Computed values

With GGA-PBEsol, we obtain for P at the Σ5 (310)[001] symmetric tilt grain boundary in bcc W (1.26 solute atoms per nm²) (remark: the same calculation in r2SCAN missed its lab check) an energy change on moving the solute from its most stable bulk W site to the most stable segregation site (negative if bound) of -2.54 eV.